Computed values

According to DD-r²SCANH, C16H12O2 (P21/c) has a theoretical band gap E_g of 3.99 eV. At the N12 level, Zn5Sc6Si (Cmmm) shows a theoretical band gap E_g of 0.00 eV. According to r2SCAN meta-GGA, Ti2CSn (P63/mmc) (on the lattice of Ti2CGe) has a theoretical band gap E_g of 0.00 eV. At the r2SCAN meta-GGA level, Ni4W3NbGe4 (Pm) (ε_biax = +1.5% in the (001) plane, all other strains zero) shows a theoretical band gap E_g of 0.00 eV.